Calculated properties

DFT-PBE predicts that ZrTaB$_{2}$ (zirconium tantalum boride) [No. 166] has a Debye temperature (elastic) of 508.6 K.
DFT-PBE gives the (11-20) surface of TaCrC2 [P-6m2] (7.2 Å film) (remark: doubtful) a work function φ of 3.57 eV.
DFT (LDA) gives Nb4S3Se2Te3 [Pm] a computed energy band gap of 0.00 eV.
DFT-PBEsol gives a sheet of 1T-TiSe2 [P-3m1] (1 layer) (remark: doubtful: it includes the strain energy of another functional's geometry) an E$_{f}$ of -1.09 eV atom⁻¹.
PBE+D3(BJ) predicts that Pt$_{3}$Se$_{4}$S$_{2}$ [No. 146] has an E$_{f}$ of -0.39 eV atom⁻¹.
DFT-PBE predicts that Ta$_{2}$NbCN$_{2}$ [No. 1] has a density of states within about 0.4 eV of the Fermi energy of 0.232 states/eV per atom.
DFT (r2SCAN) gives Te-site Bi in ordered MoS$_{1.5}$Te$_{0.5}$ [No. 156] (sublattice concentration 1/4) (remark: doubtful: it includes the strain energy of another functional's geometry) a ΔE$_{sub}$ of 1.32 eV.
vdW-DF-C09 gives a neutral vacancy on the Se sublattice (site 4 of 4) in Pb$_{2}$SnSe$_{3}$ (lead tin selenide) [No. 10] (24-atom simulation cell, with respect to the elemental phases) (remark: doubtful: it includes the strain energy of another functional's geometry) a ΔE$_{f}$ of 2.32 eV.
In experiments on Bi (R-3m), the work function is 4.22 eV (relatively uncertain value, photoemission). DFT (LDA) predicts that the (11-20) surface of rhombohedral Bi [R-3m] (11.5 Å film) has a work function φ of 4.33 eV.
DFT-PBEsol predicts that the (110) surface of L10 CoPt [P4/mmm] (3.8 Å film) has a mean nearest-neighbor separation of 2.465 Å, a film thickness (nucleus to nucleus) of 1.867 Å and a minimum interatomic distance of 2.429 Å.
WC predicts that the Co-Al-Fe compound Co$_{3}$Al$_{2}$Fe [No. 164] has a net magnetic moment μ of 0.83 μ_B/atom.
BLYP gives the (1 1 0) face of Co-Cu compound CoCu$_{3}$ [No. 47] (6.1 Å thick film) a net magnetic moment μ of 0.36 μ_B/atom.
DFT-PBEsol gives the (11-20) surface of HfMoC [P3m1] (6.3 Å film) a work function φ of 3.43 eV.
r2SCAN+D4 gives a sheet of 6H-cadmium(II) iodide [No. 156] (2 ML) an electron affinity of 3.83 eV.
DFT-PBEsol predicts that the (11-20) face of ordered Cd$_{0.5}$Zn$_{0.5}$Te [No. 156] (4.4 Å thick film) has an electron affinity of 3.12 eV.
Experimentally, Co (β (HCP), P63/mmc) has a mean surface energy of 2.1 J/m². MEAM (force field) gives the (0001) surface of hcp Co [P63/mmc] (8.0 Å film) an E$_{surf}$ of 2.10 J m-2.